First-principles data

According to ωB97M-V/SMD//B3LYP-D4, the intermediate in the aqueous oxidation of the Si-Si bond of SiH(OH)-Si on an edge of a ten-atom cage cut from silicon and capped with H, as on a (100) face (a cluster model of silicon) by H2O2 with NH3 (3 further explicit waters, etchant at 1 mol/L, its parts already together, multistep oxidation; at this point: adduct) has a Wiberg bond index of the Si–Si bond to the leaving group of 0.86, an IAO atomic charge at the Si centre of 0.86 e and an IAO charge q(Si) of the leaving atom of -0.03 e.

According to ωB97M-V/SMD//B3LYP-D4, the third transition structure on the aqueous NH2O⁻ pathway for Si-Si bond breaking in Si(SiH3)2F-SiH3 as a cluster model of silicon (3 further explicit waters, etchant at 1 mol/L, associative path; at this point: Si-Si breaks) has a Wiberg bond index of the Si–Si bond to the leaving group of 0.30, an IAO atomic charge at the Si centre of 1.07 e and an IAO charge q(Si) of the leaving atom of -0.14 e.

According to ωB97M-V/SMD//B3LYP-D4, the first transition state in the aqueous cleavage of the Si-Si bond of Si(SiH3)2F-SiH3 (a cluster model of silicon) by water (helped by H3PO4) (3 further explicit waters, etchant at 1 mol/L, associative path; at this point: Si-O forms and 2 H transfers) has a Wiberg bond index of the Si–Si bond to the leaving group of 0.95, an IAO atomic charge at the Si centre of 0.55 e, an IAO charge q(Si) of the leaving atom of 0.37 e and a Wiberg bond index of the forming Si–O bond of 0.48.

At the ωB97M-V/SMD//B3LYP-D4 level, TS2 for the aqueous HO2⁻ oxidation of the Si-Si bond in the SiH2(SiH3)-SiH3 silicon cluster (4 further explicit waters, etchant at 1 mol/L, multistep oxidation; at this point: Si-O forms, Si-Si breaks, O-O breaks and H transfer) shows a Wiberg bond index of the Si–Si bond to the leaving group of 0.66, an IAO atomic charge at the Si centre of 0.08 e, an IAO charge q(Si) of the leaving atom of 0.69 e and a Wiberg bond index of the forming Si–O bond of 0.14.

According to ωB97M-V/SMD//B3LYP-D4, the first intermediate of the wet-etch step in which aqueous OH⁻ breaks the Si-Si bond of SiH2(SiH3)-SiH3 (cluster model of silicon) (6 further explicit waters, etchant at 1 mol/L, associative path; at this point: adduct) has a Wiberg bond index of the Si–Si bond to the leaving group of 0.75, an IAO atomic charge at the Si centre of 0.53 e, an IAO charge q(Si) of the leaving atom of 0.14 e and a Si-O Wiberg bond order (new bond) of 0.39.

According to ωB97M-V/SMD//B3LYP-D4, the transition state in the aqueous cleavage of the Si-Si bond of SiH3-SiH3 (a cluster model of silicon) by water (no further explicit waters, etchant at 1 mol/L, direct path with no adduct; at this point: Si-O forms, Si-Si breaks and H transfer) has a Wiberg bond index of the Si–Si bond to the leaving group of 0.37, an IAO atomic charge at the Si centre of 0.85 e, an IAO charge q(Si) of the leaving atom of -0.11 e and a Wiberg bond index of the forming Si–O bond of 0.49.

According to ωB97M-V/SMD//B3LYP-D4, the second transition state in the aqueous oxidation of the Si-Si bond of SiH2-Si on an edge of a ten-atom cage cut from silicon and capped with H, as on a (100) face (a cluster model of silicon) by H2O2 with F⁻ (3 further explicit waters, etchant at 1 mol/L, its parts already together, multistep oxidation; at this point: Si-O forms, Si-Si breaks, O-O breaks and H transfer) has a Wiberg bond index of the Si–Si bond to the leaving group of 0.68, an IAO atomic charge at the Si centre of 0.56 e and an IAO charge q(Si) of the leaving atom of 0.00 e.